* triclinic Mg2V2O7: DFT-r2SCAN elastic tensor component C24 1.8 GPa, elastic tensor component C25 5.3 GPa, elastic tensor component C26 14.1 GPa, elastic tensor component C34 -10.2 GPa, elastic tensor component C35 19.0 GPa, elastic tensor component C36 -3.0 GPa
* As4 Ni3 Pt1 Y2 (P-4m2): DFT-r2SCAN ⟨ε2^inter⟩ (800–2500 nm) 34
* MoNiRh2 (Pmmn): DFT-r2SCAN imaginary part of the interband dielectric function at 3 eV 33, imaginary part of the interband dielectric function at 5 eV 8.9
* Co1 Ni6 Zr2 (C2/m): DFT-r2SCAN bulk resistivity times mean free path along the axis where the product is largest 15.1 ×10⁻¹⁶ Ω m², transport spin polarization 9 %
* Ca1 Cu4 Sc2 Si4 (Immm): DFT-r2SCAN Ca 3d partial density of states at the Fermi level per eV per Ca atom 0.29, Sc 3d partial density of states at the Fermi level per eV per Sc atom 0.49, Cu 3d partial density of states at the Fermi level per eV per Cu atom 0.11, Si 3p partial density of states at the Fermi level per eV per Si atom 0.29
* Pb2Cm2O7 (Fd-3m): DFT-r2SCAN lead electric field gradient (Vzz) 23.7 ×10²¹ V/m², Pb quadrupolar asymmetry parameter ηQ 0.00
* ordered MgHf0.5Zr0.5Rh2 (P4/mmm): DFT-r2SCAN theoretical bandgap energy 0.00 eV
* C4H2OS4 (P21/c): r2SCAN+rVV10 C 2p electron count per atom (filled states) 2.6, occupied C 2p band center relative to the valence band maximum -6.31 eV, H 1s electron count per atom (filled states) 0.6, occupied H 1s band center relative to the valence band maximum -6.91 eV, O 2p electron count per atom (filled states) 4.5, occupied O 2p band center relative to the valence band maximum -4.99 eV
* Ca2 Lu1 O6 Sb1 (R-3): DFT-r2SCAN first-neighbor distance r(Sb–O) 1.99 Å, first-neighbor distance r(Lu–O) 2.19 Å, first-neighbor distance r(Ca–O) 2.32 Å
* Mn1 O6 Sc1 W1 (P42nm): r2SCAN+U manganese electric field gradient (Vzz) -8.64 ×10²¹ V/m², Mn quadrupolar asymmetry parameter ηQ 0.24, magnitude of e²qQ/h at the Mn site 68.9 MHz, frequency of the uppermost Mn NQR line 20.4 MHz, scandium electric field gradient (Vzz) -1.43 ×10²¹ V/m², Sc quadrupolar asymmetry parameter ηQ 0.14
* vacancy-ordered double perovskite Cs2ZrCl6: r2SCAN+rVV10 mean Cs Bader volume 36.0 Å3, mean Zr Bader volume 11.5 Å3, mean Cl Bader volume 31.6 Å3
* Hf1 Mg2 Mn1 O6 (R3): r2SCAN+U width of the fully spin-polarized energy window below the VBM 0.17 eV, spin splitting between the conduction band edges 1.10 eV